compound & symmetry & theory & result \\
\hline
monoclinic Th$_{3}$OsTe$_{2}$ & C2/m & HSE06 & calculated density 10.27 g/cm³; formation energy with respect to competing phases -42 meV atom⁻¹ \\
rhombohedral TlLaSe$_{2}$ & R$\bar{3}$m & r2SCAN & calculated density 6.42 g/cm³; formation energy with respect to competing phases -29 meV atom⁻¹; cohesion energy 4.43 eV/atom \\
Bi5Fe2O12 & C2/m & r2SCAN+U & calculated density 8.65 g/cm³; formation energy with respect to competing phases 57 meV atom⁻¹; DOS(E$_{F}$) 0.27 per eV per atom \\
monoclinic Nb$_{2}$PdTe$_{6}$ & C2/m & r2SCAN+rVV10 & calculated density 7.15 g/cm³; formation energy with respect to competing phases 9 meV atom⁻¹; cohesion energy 4.14 eV/atom; DOS(E$_{F}$) 0.25 per eV per atom \\
trigonal CaAg$_{2}$Se$_{2}$ & P$\bar{3}$m1 & rev-vdW-DF2 & calculated density 6.00 g/cm³; formation energy with respect to competing phases 28 meV atom⁻¹ \\
monoclinic Al$_{2}$Te$_{5}$ & C2/m & rev-vdW-DF2 & calculated density 5.11 g/cm³; formation energy with respect to competing phases -12 meV atom⁻¹ \\
hexagonal KTlO$_{2}$ & P6$_{3}$/mmc & r2SCAN & calculated density 7.28 g/cm³; formation energy with respect to competing phases -128 meV atom⁻¹; cohesion energy 3.33 eV/atom \\
monoclinic BiScO$_{4}$ & P2/c & r2SCAN+rVV10 & calculated density 7.04 g/cm³; formation energy with respect to competing phases 18 meV atom⁻¹; cohesion energy 5.23 eV/atom \\
monoclinic ErBO$_{3}$ & C2/c & r2SCAN & calculated density 7.10 g/cm³; formation energy with respect to competing phases -62 meV atom⁻¹ \\
hexagonal WRh$_{5}$ & P$\bar{6}$2m & r2SCAN & calculated density 13.85 g/cm³; formation energy with respect to competing phases 18 meV atom⁻¹; cohesion energy 6.05 eV/atom; DOS(E$_{F}$) 1.00 per eV per atom \\
Tl2Ti4O9 & C2/m & r2SCAN & calculated density 5.88 g/cm³; formation energy with respect to competing phases 1 meV atom⁻¹; cohesion energy 6.07 eV/atom \\
trigonal Ge$_{2}$Se$_{3}$ & P$\bar{3}$1m & optB86b-vdW & calculated density 4.60 g/cm³; formation energy with respect to competing phases 37 meV atom⁻¹ \\